Calculated properties

When one impact of a neutral 50 eV Xe atom on bare Si(100), with buckled dimers (p(2×2)) (incident along the normal, aimed at a point 0.1 Å from the highest Si atom, on a line that passes 0.10 Å from Si at the top and 1.82 Å from Si 1.4 Å below the top, slab at 0 K, depths below the host's highest atom, negative above it) is calculated with r2SCAN molecular dynamics (remark: one trajectory, not a mean), the kinetic energy carried by the projectile 42.3 fs into the trajectory is 22.74 eV, the kinetic energy carried by the projectile 54 fs into the trajectory is 18.00 eV, the kinetic energy carried by the projectile 111.3 fs into the trajectory is 6.66 eV, the kinetic energy carried by the projectile 228.4 fs into the trajectory is 2.15 eV, the kinetic energy carried by the projectile 354.4 fs into the trajectory is 1.06 eV and the kinetic energy carried by the projectile 522.4 fs into the trajectory is 0.27 eV.